Simulation summary

Within r²SCAN, Zr4C2SbP in P-6m2 is found to have a resistivity from phonons at 300 K (in the basal plane) of 65.75 μΩ cm, a resistivity from phonons at 300 K (along c) of 585.4 μΩ cm, an electron-phonon coupling constant λ of 0.914 and an electrons' mean free path at 300 K of 2.460 nm. Within r²SCAN, Pd3AgCu2 in P-3m1 is found to have a resistivity from phonons at 300 K (in the basal plane) of 3.253 μΩ cm, a resistivity from phonons at 300 K (along c) of 3.140 μΩ cm, an electron-phonon coupling constant λ of 0.126 and an electrons' mean free path at 300 K of 33.26 nm. Within r²SCAN, fcc Ir in Fm-3m (-0.75% uniaxial strain along [111]) is found to have a resistivity from phonons at 300 K (in the basal plane) of 4.563 μΩ cm, a resistivity from phonons at 300 K (along c) of 4.580 μΩ cm, an electron-phonon coupling constant λ of 0.421 and an electrons' mean free path at 300 K of 8.757 nm. Experimentally, unstrained Ir (Fm-3m) has a resistivity of 5.1 μΩ cm (295 K, residual resistivity subtracted), a resistivity of 5.3 μΩ cm (298 K, near room temperature) and an electron–phonon coupling constant of 0.34 (by McMillan's formula, from Tc and Debye temperature with mu* = 0.13). Zr4SnC2Se in P-6m2 was studied in r²SCAN, where its resistivity from phonons at 300 K (in the basal plane) equals 21.57 μΩ cm, its electron-phonon coupling constant λ equals 0.406 and its electrons' mean free path at 300 K equals 7.231 nm.